Simulation summary

r²SCAN run on triclinic Cs2Al2O(PO4)2 (space group P-1, #2) finished: mean net atomic charge of Cs from Bader analysis = 0.91 e, mean net atomic charge of Al from Bader analysis = 2.59 e, mean net atomic charge of P from Bader analysis = 3.89 e, mean net atomic charge of O from Bader analysis = -1.64 e
r²SCAN run on rhombohedral Y4Ir2Ag (space group R-3m, #166) finished: mean net atomic charge of Y from Bader analysis = 1.58 e, mean net atomic charge of Ir from Bader analysis = -2.63 e, mean net atomic charge of Ag from Bader analysis = -1.05 e
r²SCAN run on orthorhombic Mg4PdGa2 (space group Cmmm, #65) finished: mean net atomic charge of Mg from Bader analysis = 1.49 e, mean net atomic charge of Pd from Bader analysis = -2.29 e, mean net atomic charge of Ga from Bader analysis = -1.83 e
r²SCAN run on Li3Pd4Sb (space group I4/mmm) finished: mean net atomic charge of Li from Bader analysis = 0.85 e, mean net atomic charge of Pd from Bader analysis = -0.73 e, mean net atomic charge of Sb from Bader analysis = 0.38 e
r2SCAN+rVV10 run on NaH2AsO4·H2O (space group P21/m) finished: mean net atomic charge of Na from Bader analysis = 0.90 e, mean net atomic charge of H from Bader analysis = 0.64 e, mean net atomic charge of As from Bader analysis = 2.81 e, mean net atomic charge of O from Bader analysis = -1.25 e
r²SCAN run on tetragonal Ag2NiVS4 (space group P-42m, #111) finished: mean net atomic charge of Ag from Bader analysis = 0.44 e, mean net atomic charge of Ni from Bader analysis = 0.57 e, mean net atomic charge of V from Bader analysis = 1.49 e, mean net atomic charge of S from Bader analysis = -0.74 e
r²SCAN run on monoclinic ZrIrZn11 (space group C2/m, #12) finished: mean net atomic charge of Zr from Bader analysis = 1.52 e, mean net atomic charge of Ir from Bader analysis = -1.34 e, mean net atomic charge of Zn from Bader analysis = -0.02 e
r2SCAN+rVV10 run on tetragonal Rb2Yb2SbP (space group P4mm, #99) finished: mean net atomic charge of Rb from Bader analysis = 0.71 e, mean net atomic charge of Yb from Bader analysis = 1.28 e, mean net atomic charge of Sb from Bader analysis = -1.95 e, mean net atomic charge of P from Bader analysis = -2.03 e
r²SCAN run on tetragonal Rb4OsO4 (space group I4/m, #87) finished: mean net atomic charge of Rb from Bader analysis = 0.82 e, mean net atomic charge of Os from Bader analysis = 1.52 e, mean net atomic charge of O from Bader analysis = -1.20 e
r²SCAN run on Mg8Au2Ga3 (space group Cmmm) finished: mean net atomic charge of Mg from Bader analysis = 1.49 e, mean net atomic charge of Au from Bader analysis = -3.03 e, mean net atomic charge of Ga from Bader analysis = -1.96 e
r²SCAN run on La2GaAl3 (space group Pmm2) finished: mean net atomic charge of La from Bader analysis = 1.41 e, mean net atomic charge of Ga from Bader analysis = -1.96 e, mean net atomic charge of Al from Bader analysis = -0.29 e
r2SCAN+U run on triclinic Pu2Te4O11Cl2 (space group P-1, #2) finished: mean net atomic charge of Pu from Bader analysis = 2.64 e, mean net atomic charge of Te from Bader analysis = 2.40 e, mean net atomic charge of Cl from Bader analysis = -0.70 e, mean net atomic charge of O from Bader analysis = -1.22 e